Computed values

We ran r²SCAN with independent particles and r²SCAN's gap, where absorption reaches 1 per μm on BaZnAsH (space group P4/nmm) and found that its photon energy at which absorption reaches 1 per μm is 1.92 eV.
We ran r²SCAN+rVV10 with independent particles and HSE06's gap, where absorption reaches 1 per μm on foordite (tin niobate) (remark: by direct transitions alone, 0.13 eV above the indirect gap) and found that its photon energy at which absorption reaches 1 per μm is 2.58 eV.
We ran an independent-particle absorption spectrum (r²SCAN, shifted to HSE06's gap) on orthorhombic Pd3 S8 V2 (space group No. 55) (remark: by direct transitions alone, 0.11 eV above the indirect gap) and found that its photon energy at which absorption reaches 1 per μm is 1.15 eV.
We ran r²SCAN+rVV10 with independent particles and HSE06's gap, where absorption reaches 1 per μm on orthorhombic Ga1 In1 S3 (space group No. 36) (remark: by direct transitions alone, 0.21 eV above the indirect gap) and found that its photon energy at which absorption reaches 1 per μm is 2.98 eV.
We ran an independent-particle absorption spectrum (r²SCAN, shifted to HSE06's gap) on tetragonal B1 O4 V1 (space group No. 141) (remark: by direct transitions alone, 0.21 eV above the indirect gap) and found that its photon energy at which absorption reaches 1 per μm is 2.60 eV.
When hexagonal zinc telluride (space group No. 181) is calculated with r²SCAN+rVV10 with independent particles and r²SCAN+rVV10's gap, where absorption reaches 1 per μm, the photon energy at which absorption reaches 1 per μm is 1.47 eV.
When CsBrCl4 (space group C2/m) is calculated with r²SCAN+rVV10 with independent particles and HSE06's gap, where absorption reaches 1 per μm (remark: 0.34 eV above the gap), the photon energy at which absorption reaches 1 per μm is 3.85 eV.
When CdAs2O6 (space group P-31m) is calculated with r²SCAN with independent particles and HSE06's gap, where absorption reaches 1 per μm (remark: by direct transitions alone, 0.49 eV above the indirect gap), the photon energy at which absorption reaches 1 per μm is 4.65 eV.
When tetragonal Br1 F1 Hg4 (space group No. 107) is calculated with r²SCAN+rVV10 with independent particles and HSE06's gap, where absorption reaches 1 per μm (remark: by direct transitions alone, 0.02 eV above the indirect gap), the photon energy at which absorption reaches 1 per μm is 0.81 eV.
We ran r²SCAN+rVV10 with independent particles and r²SCAN+rVV10's gap, where absorption reaches 1 per μm on orthorhombic Ga1 I1 Te1 (space group No. 58) (gap: own, wavelength: 2000, thickness: 500) and found that its photon energy at which absorption reaches 1 per μm is 2.03 eV.
We ran r²SCAN with independent particles and HSE06's gap, where absorption reaches 1 per μm on tetragonal F9 Hg6 P1 Te4 (space group No. 87) and found that its photon energy at which absorption reaches 1 per μm is 3.31 eV.
We ran r²SCAN with independent particles and r²SCAN's gap, where absorption reaches 1 per μm on rhombohedral sodium hydrosulfide (space group No. 160) and found that its photon energy at which absorption reaches 1 per μm is 3.94 eV.
When monoclinic Cs1 Sb3 Te2 (space group No. 8) is calculated with r²SCAN+rVV10 with independent particles and HSE06's gap, where absorption reaches 1 per μm (remark: by direct transitions alone, 0.27 eV above the indirect gap), the photon energy at which absorption reaches 1 per μm is 1.02 eV.
When hexagonal O6 Ra2 Sn1 Ti1 (space group No. 186) is calculated with an independent-particle absorption spectrum (r²SCAN, shifted to G0W0's gap), the photon energy at which absorption reaches 1 per μm is 5.19 eV, the birefringence at 230 nm is 0.339, the refractive index at 230 nm is 2.75 and the calculated height of the onset of absorption above the band gap is 0.27 eV.
We ran r²SCAN with independent particles and r²SCAN's gap, where absorption reaches 1 per μm on trigonal Ag1 As2 H1 Sr2 (space group No. 156) and found that its photon energy at which absorption reaches 1 per μm is 0.33 eV.
When rhombohedral As2 Be1 K2 Rb2 (space group No. 166) is calculated with an independent-particle absorption spectrum (r²SCAN, shifted to HSE06's gap) (remark: by direct transitions alone, 0.90 eV above the indirect gap), the photon energy at which absorption reaches 1 per μm is 2.27 eV.